Simulation summary

wurtzite GaAs, uniaxially strained by +0.75% along [0001] by GFN1-xTB (tight binding) => energy relative to the unstrained cell 0.456 meV/atom, uniaxial stress, positive in tension 0.797 GPa
Ba₂RuNbO₆ (P4/mmm, no. 123), uniaxially strained by +3% along [110] by CHGNet 0.3.0 (machine-learned potential) => energy relative to the unstrained cell 4.681 meV/atom, uniaxial stress, positive in tension 3.510 GPa